Simulation summary

compound & space group & case & theory & remark & result \\
\hline
platinum dialuminide & #225 & argon interstitial, Ar replaces Pt and the displaced Pt goes off-lattice (lowest-energy site), 8 Al/1 Pt neighbours, vs. Ar gas & r2SCAN+rVV10 on rescaled r2SCAN geometries & not checked against measurements; the lowest interstitial has a host atom off its site, which may take a high barrier to reach; in the undisturbed crystal it would dissolve less, bind to vacancies much more strongly and perhaps move faster & solution energy (without zero-point energy) 4.62 eV; solution energy (with zero-point energy from r2SCAN) 4.65 eV \\
Si(111), with one OH on each top Si atom & - & ordered monolayer of the silanetriol C12H28O3Si (O-H* + R-Si(OH)3 → O-Si(OH)2R* + H2O, R = dodecyl) & rev-vdW-DF2 & not checked against measurements; the silanes aren't cross-linked; a small difference, which magnifies errors & reaction energy per added molecule (on going from 3.13 to 3.91 per nm², negative if favourable) -1.3 eV \\
anatase TiO2 with 1 Pb for Ti and 2 Ta for Ti in 16 formula units & - & lowest arrangement found, stress-free, space group P1 & r2SCAN+rVV10 & not checked against measurements & shortest lattice constant 3.791 Å; middle lattice constant 3.800 Å; longest lattice constant 10.131 Å; volume per formula unit 36.49 Å³; largest displacement from an ideal site 0.79 Å \\
N on Ge's site near the interface of pseudomorphic Si0.5Ge0.5 on Si(001) & - & 3.1 Å into the Si0.5Ge0.5 from interface 1 & TASK & one site in one model; one charge is only metastable; the same calculation in HSE06 missed its lab check & transition level above valence band of Si0.5Ge0.5 (+1/0) -0.28 eV \\
zinc-blende gallium antimonide & #216 & boron on the antimony site, q = -2 & PBEsol (partly with r2SCAN force constants) + T-matrix & not checked against measurements; the defect's scattering is probably a little low; a charged defect's resonance can depend on the cell's size; the host's gap nearly or wholly closes in this functional & lowest resonant phonon-scattering frequency (sharp or broad, from the scattering phase shifts) 2.5 THz \\
α-quartz germania & #152 & gold on the germanium site & r2SCAN with HSE06 band edges & not converged with the cell's size; spin-orbit coupling matters here, and is left out; less sure for a partly filled d or f shell; a charge may not be stable; the host's gap may be too narrow & transition level above valence band (+2/+1) 1.39 eV; transition level below conduction band (+2/+1) 4.10 eV \\
clean ruthenium (101̄0) surface & - & ordered monolayer of the carboxylic acid C5H10O2 (R-COOH → RCOO* + ½ H2, R = butyl), 4.36 molecules per square nanometre, with 1 in the computational cell & rev-vdW-DF2 & not checked against measurements & reaction energy per molecule (from the uncoated surface and the gas, negative if favourable) -2.08 eV; reaction energy per area (from the uncoated surface and the gas, negative if favourable) -9.1 eV/nm²; work function of the uncoated surface 5.10 eV \\
bixbyite indium(III) oxide & #206 & zinc on the indium site neighboring a missing indium atom, In sites: CN = 6 to O, d_avg = 2.18 Å, and CN = 6 to O, d_avg = 2.19 Å, M = 2 μB (q = 0), 1 μB (q = -1) & HISS & - & mass-weighted displacement ΔQ between the charge states (0/-1) 4.54 amu^½ Å; largest displacement of an atom between the charge states (0/-1) 0.57 Å \\
CHCC(O)CHCHCC(ads) → CHCCCHCHCC(ads) + O(ads) on the Rh(100) surface & - & - & rev-vdW-DF2 & this method missed its lab check & activation barrier from the adsorbed reactant 1.20 eV \\
amorphous In-Ga-Zn-O (In:Ga:Zn = 1:3:6) & - & Zn atom (with a share of the trapped electrons; neighbours O at 1.85, 1.85 and 1.99 Å; nearest metal Ga at 2.83 Å; 2.65 Å from the defect) at an O vacancy (charge 0; the missing O was bonded to 4 Zn; nearest metals Zn at 1.6 Å, Zn at 1.8 Å, Zn at 1.9 Å, Zn at 2.6 Å and Ga at 3.5 Å) & r2SCAN ΔSCF & not checked against measurements; a learned potential made the glass & core-level Zn 2p binding-energy shift (relative to its element's mean in the defect-free film) 0.43 eV \\
bare NiAl(110) & - & C atom (in a molecule with no bond to the surface; bonded to 3 H and C) of intact adsorbed Pt(MeCp)Me3, coverage 1.08 per nm² & r2SCAN ΔSCF on r2SCAN+rVV10 geometries & its lab check passed, but had no case like this & core-level C 1s binding energy (from the Fermi level, calibrated to one measured line) 284.86 eV \\
amorphous In-Ga oxide (In:Ga = 1:2) & - & O atom (bonded to 2 In and 2 Ga; 2.44 Å from the defect) at an O vacancy (charge 0; the missing O was bonded to 1 In and 2 Ga; nearest metals Ga at 1.5 Å, In at 1.5 Å, Ga at 2.5 Å, Ga at 3.3 Å and In at 3.4 Å) & DFT (r2SCAN) & not checked against measurements; a learned potential made the glass; with the core hole its sign may differ & initial-state O 1s binding-energy shift (relative to its element's mean in the defect-free film) 0.67 eV; initial-state O 1s binding-energy shift (relative to the same atom without the defect) 0.28 eV \\